crystal & symmetry & theory & mean interband ε2 from 800 to 2500 nm \\
\hline
Y$_2$ScRhAl$_3$Si$_2$ & Amm2, orthorhombic & r2SCAN & 17 \\
Pd8SnGe2 & C2/m & r2SCAN & 32 \\
PdInTiTe$_3$ & P2$_1$/m, monoclinic & r2SCAN+rVV10 & 16 \\
hafnium digermanide & Cmcm, orthorhombic & r2SCAN & 36 \\
Ti$_2$Pd$_6$Au & C2/m, monoclinic & r2SCAN & 38 \\
Pt$_5$CuZn$_4$ & P4/mmm, tetragonal & r2SCAN & 18 \\
TiRhPdGe & I$\bar{4}$m2, tetragonal & r2SCAN & 30 \\
Rh$_2$Al$_9$ & P2$_1$/c, monoclinic & r2SCAN & 41 \\
Sr$_2$YRh$_4$Sn$_3$ & P$\bar{4}$m2, tetragonal & r2SCAN & 32 \\
BaCaMg2Ga2 & P-3m1 & r2SCAN & 27 \\
Mg2AgN & Cmcm & r2SCAN & 12 \\
Pt9Zn2In & P4/mmm & r2SCAN & 31 \\
Bi$_3$Se$_2$S$_2$ & C2/m, monoclinic & r2SCAN+rVV10 & 7.2 \\
Hf$_6$RuIr$_5$ & P2/m, monoclinic & r2SCAN & 36 \\
MoPd$_9$Zn$_2$ & P4/mmm, tetragonal & r2SCAN & 59 \\
NiZn15 & P-6m2 & r2SCAN & 31 \\
Sc$_4$SiSe$_2$S & P2/m, monoclinic & r2SCAN & 8.2 \\
La$_2$Ir$_4$AuAs$_3$ & P$\bar{4}$m2, tetragonal & r2SCAN & 27 \\
SrNi4Ge4 & I4/m & r2SCAN & 17 \\
Ta5NbRu4 & C2/m & r2SCAN & 46 \\
Zr$_2$RhAu$_3$ & P4mm, tetragonal & r2SCAN & 17 \\
Co2NiPdAl4 & R-3m & r2SCAN & 9.0 \\
La$_6$CoRh$_2$Ir & R3, rhombohedral & r2SCAN & 33 \\
IrInGa & Pnma & r2SCAN & 22 \\
PrCo2As2 & I4/mmm & r2SCAN & 25 \\
LaAu$_4$Al$_8$Ge & I4/mmm, tetragonal & r2SCAN & 29 \\
HfTiSbAs & P-3m1 & r2SCAN & 34 \\
Pt$_2$ZnIn$_2$ & P$\bar{3}$m1, trigonal & r2SCAN & 16 \\
ScTi$_2$ZnN & P4/mmm, tetragonal & r2SCAN & 20 \\
hafnium disilicide & P6$_2$22, hexagonal & r2SCAN & 25 \\
Pd9InSb2 & P4/mmm & r2SCAN & 43 \\
LaMnAgSi2 & I-4m2 & r2SCAN & 21 \\